Calculated properties

optB88-vdW gives an atomically thin sheet of TaWS4 (remark: without LO-TO splitting) a maximum zone-center phonon frequency (no LO-TO splitting) of 394 cm⁻¹.